Pt5Al3 [Pbam], Pb atom occupying an Al lattice site (Pb_Al) (next to 4 Al and 8 Pt), 1 out of 12; DFT-PBEsol; cell length a 5.471 Å; lattice parameter b 10.93 Å; lattice parameter c 3.955 Å; average bond length at the dopant site (12 nearest neighbors) 2.864 Å; relative change in volume per atom 2.742 %
chalcopyrite zinc tin phosphide, In atom occupying a Sn lattice site (In_Sn), 1 out of 8; DFT-r2SCAN; cell length a 5.628 Å; lattice parameter c 11.38 Å; average bond length at the dopant site (4 nearest neighbors) 2.536 Å; relative change in volume per atom -0.169 %
Ag3Zn3Ga2 [Amm2], Li atom occupying a Zn lattice site (Li_Zn) (site 1 of 2), 1 out of 12; DFT-PBEsol; cell length a 4.588 Å; lattice parameter b 5.688 Å; lattice parameter c 9.512 Å; average bond length at the dopant site (12 nearest neighbors) 2.783 Å; relative change in volume per atom -0.406 %
ZrTi2N3 [Immm], Mn substituting for Ti, 10% Mn; DFT-r2SCAN; cell length a 3.092 Å; lattice parameter b 4.389 Å; lattice parameter c 9.297 Å; average bond length at the dopant site (6 nearest neighbors) 2.232 Å; relative change in volume per atom 0.543 %